EuMgZnAl in F-43m, at 1.5 GPa; LDA+U; density of states within about 0.2 eV of the Fermi level: 0.349 states/eV per atom; mean Fermi velocity: 7.826 10⁵ m/s; spin polarisation near the Fermi level: 12.00 %; largest spin moment on one atom: 6.868 μB
CeFe2Si2 in I4/mmm; LDA+U; density of states within about 0.2 eV of the Fermi level: 1.077 states/eV per atom
Hf2N in I41/amd; DFT (PBEsol); density of states within about 0.2 eV of the Fermi level: 0.416 states/eV per atom
CuPSe in Pmn21; DFT-LDA; density of states within about 0.2 eV of the Fermi level: 0.411 states/eV per atom
L12 VPd3, [111] axis strained uniaxially by +0.75%; LAK (remark: not the ground state); density of states within about 0.2 eV of the Fermi level: 1.219 states/eV per atom; mean Fermi velocity: 2.566 10⁵ m/s; spin polarisation near the Fermi level: 76.83 %; largest spin moment on one atom: 1.764 μB
Ti2FeB6 in R-3m; DFT-LDA; density of states within about 0.2 eV of the Fermi level: 0.722 states/eV per atom; largest spin moment on one atom: 0.000 μB; spin polarisation near the Fermi level: 14.06 %
MgTiIrZn in F-43m; optPBE-vdW; density of states within about 0.2 eV of the Fermi level: 0.791 states/eV per atom; mean Fermi velocity: 3.112 10⁵ m/s
Hf2Ti2O in P4/mmm; r2SCAN meta-GGA; density of states within about 0.2 eV of the Fermi level: 0.717 states/eV per atom
TaS2 in R-3m; DFT-LDA; density of states within about 0.2 eV of the Fermi level: 0.478 states/eV per atom; mean Fermi velocity: 5.418 10⁵ m/s
Ir2Si in Fm-3m; HSE06 hybrid DFT; density of states within about 0.2 eV of the Fermi level: 0.592 states/eV per atom; mean Fermi velocity: 8.368 10⁵ m/s
Ta4NbW in C2/m, +1.6% biaxial strain in the (010) plane, other dimensions held; r2SCAN meta-GGA; density of states within about 0.2 eV of the Fermi level: 1.142 states/eV per atom; energy relative to the unstrained cell: 12.82 meV/atom; mean in-plane stress, positive in tension: 6.946 GPa
Mg2AuAg in Fm-3m, started as Fm-3m; DFT-LDA; density of states within about 0.2 eV of the Fermi level: 0.273 states/eV per atom; mean Fermi velocity: 12.70 10⁵ m/s; Drude plasma energy (mean over directions): 8.193 eV; resistivity times mean free path, ρλ (mean over directions): 9.555 10⁻¹⁶ Ω m²